Calculated properties

1. gaseous Ru(allyl)Br(CO)⁻, doublet, anion of: (allyl)bromo(carbonyl)ruthenium: ωB97X-D3(BJ) Hirshfeld spin density on Br 0.01, Hirshfeld spin density on the CO ligand -0.02